Within PBE+D3(BJ), Bi at the Sn position (Bi<sub>Sn</sub>) in WSnSe<sub>4</sub> (space group P-6m2) (1 in every 4 substituted) is found to have a unit-cell edge length a of 3.469 angstrom, a c-axis lattice parameter of 13.02 angstrom, an average bond length at the dopant site (6 nearest neighbors) of 2.829 angstrom and a relative variation of the volume per atom of 1.259 %.
Cl substituting for Se in 2H-WSSe (space group P63mc) (1 in 8) was studied in PBE+D3(BJ), where its unit-cell edge length a equals 3.198 angstrom, its c-axis lattice parameter equals 12.47 angstrom, its average bond length at the dopant site (3 nearest neighbors) equals 2.508 angstrom and its relative variation of the volume per atom equals -0.655 %.
Sb at the Te position (Sb<sub>Te</sub>) (next to 3 Re) in ReMoS<sub>2</sub>Te<sub>2</sub> (space group P3m1) (1 in every 8 substituted) was studied in PBE+D3(BJ), where its unit-cell edge length a equals 3.283 angstrom, its c-axis lattice parameter equals 12.85 angstrom, its average bond length at the dopant site (3 nearest neighbors) equals 2.801 angstrom and its relative variation of the volume per atom equals -0.149 %.
Within GGA-PBEsol, NiS (space group P42/mmc) is found to have a unit-cell edge length a of 3.276 angstrom and a c-axis lattice parameter of 5.694 angstrom.
Zr2Au (space group I4/mmm) was studied in GGA-PBE, where its unit-cell edge length a equals 3.309 angstrom, its c-axis lattice parameter equals 11.68 angstrom, its mass per unit volume equals 9.854 g/cc, its mean distance to the closest neighbouring atom equals 2.998 angstrom and its closest atom–atom distance equals 2.998 angstrom. Experimentally, it has a = 3.28, c = 11.6 Å (C11b).
Sb at the Sn position (Sb<sub>Sn</sub>) in SnSi<sub>5</sub> (space group P2/m) (1 in every 4 substituted) was studied in GGA-PBE, where its unit-cell edge length a equals 5.627 angstrom, its unit-cell parameter b equals 4.007 angstrom, its c-axis lattice parameter equals 11.97 angstrom, its average bond length at the dopant site (4 nearest neighbors) equals 2.657 angstrom and its relative variation of the volume per atom equals -0.467 %.
C at the N position (C<sub>N</sub>) (3-fold site) in Y<sub>2</sub>Nb<sub>2</sub>N<sub>4</sub>SeS (space group P-6m2) (8.33% C doping) was studied in GGA-PBEsol, where its unit-cell edge length a equals 3.656 angstrom, its c-axis lattice parameter equals 12.94 angstrom, its average bond length at the dopant site (3 nearest neighbors) equals 2.163 angstrom and its relative variation of the volume per atom equals 0.610 %.
Within GGA-PBE, Zn at the Cd position (Zn<sub>Cd</sub>) in ordered Mg<sub>0.5</sub>Cd<sub>0.5</sub>Se (space group P3m1) (1 in every 9 substituted) is found to have a unit-cell edge length a of 4.302 angstrom, a c-axis lattice parameter of 6.981 angstrom, an average bond length at the dopant site (4 nearest neighbors) of 2.504 angstrom and a relative variation of the volume per atom of -1.311 %.
Within GGA-PBEsol, Al at the Mg position (Al<sub>Mg</sub>) (site 2 of 3) in ordered Mg<sub>0.5</sub>Zn<sub>0.5</sub>O (space group P3m1) (16.7% Al doping) is found to have a unit-cell edge length a of 3.251 angstrom, a c-axis lattice parameter of 15.69 angstrom, an average bond length at the dopant site (4 nearest neighbors) of 1.873 angstrom and a relative variation of the volume per atom of 0.865 %.
PtNi3Si4 (space group Pm) was studied in GGA-PBE, where its unit-cell edge length a equals 5.276 angstrom, its unit-cell parameter b equals 3.438 angstrom and its c-axis lattice parameter equals 5.750 angstrom.
O at the N position (O<sub>N</sub>) (site 1 of 8) in ordered Ge<sub>0.5</sub>Si<sub>2.5</sub>N<sub>4</sub> (space group Pm) (6.25% O doping) was studied in GGA-PBE, where its unit-cell edge length a equals 7.791 angstrom, its unit-cell parameter b equals 2.954 angstrom, its c-axis lattice parameter equals 7.890 angstrom, its average bond length at the dopant site (3 nearest neighbors) equals 1.886 angstrom and its relative variation of the volume per atom equals 1.757 %.
Within GGA-PBEsol, LiCoOSe (space group R3m) is found to have a unit-cell edge length a of 3.143 angstrom, a c-axis lattice parameter of 17.31 angstrom, a mass per unit volume of 5.409 g/cc, a mean distance to the closest neighbouring atom of 2.077 angstrom and a closest atom–atom distance of 1.970 angstrom.